First-principles data

compound	space group	case	theory	result	observed
SrSnO₂	Pmmn	-	rev-vdW-DF2	density 4.73 g/cm3; energy relative to the most stable decomposition products 108 meV/atom	-
Ni₂In₃	P3̄m1	-	r2SCAN meta-GGA	density 8.72 g/cm3; energy relative to the most stable decomposition products -20 meV/atom; crystal binding energy relative to isolated atoms 3.52 eV/atom; N(EF) 0.31 per eV per atom	-
LaGdO₂	R3̄m	-	r2SCAN meta-GGA	density 8.56 g/cm3; energy relative to the most stable decomposition products 32 meV/atom; crystal binding energy relative to isolated atoms 6.46 eV/atom; N(EF) 0.30 per eV per atom	-
Hf₃Cu₂Ge₃	Cmcm	-	r2SCAN meta-GGA	density 11.21 g/cm3; energy relative to the most stable decomposition products 27 meV/atom; crystal binding energy relative to isolated atoms 5.41 eV/atom; N(EF) 0.43 per eV per atom	-
CaCo₂Si₃	I4/mmm	-	r2SCAN meta-GGA	density 4.46 g/cm3; energy relative to the most stable decomposition products 153 meV/atom; crystal binding energy relative to isolated atoms 4.63 eV/atom; N(EF) 0.54 per eV per atom	-
Ti₄AgN₂	Cmcm	-	r2SCAN meta-GGA	density 6.08 g/cm3; energy relative to the most stable decomposition products 113 meV/atom; crystal binding energy relative to isolated atoms 5.59 eV/atom; N(EF) 0.44 per eV per atom	-
Ba6MgHf(BO3)6	R-3	-	BEEF-vdW	density 5.02 g/cm3	-
Cr₂GaC MAX phase	-	no spin	r2SCAN meta-GGA	density 7.08 g/cm3; crystal binding energy relative to isolated atoms 4.37 eV/atom; N(EF) 0.693 per eV per atom	Cr2GaC (P63/mmc): density = 6.81 g/cm³ (theoretical density from lattice parameters)